Simulation summary

According to r²SCAN+rVV10, TiBr4 adsorbed on α-cristobalite SiO2(101) with 4.9 × 10¹⁴ single silanols per cm² (molecularly adsorbed at 0.61 per nm²) (remark: this method missed its lab check) has a ΔE_ads (negative means binding) of -0.68 eV.